Computed values

[DD-PBE0 on HSE06 geometries] bixbyite indium(III) oxide, substitutional Si impurity at the In site paired with a substitutional Mg impurity at the In site (Si(In)–Mg(In)), charge +1, spin 1/2, on the In site with 6 O at a mean 2.18 Å and the In site with 6 O at a mean 2.19 Å, about C1 symmetry, nucleus: In with 6 O at 2.12 to 2.29 Å, 2.24 Å from the atom with the most spin (remark: a lower, rearranged state exists): C_Q(¹¹⁵In) = 164 MHz, site spin magnetisation (Voronoi-cell integration) = -0.005 electrons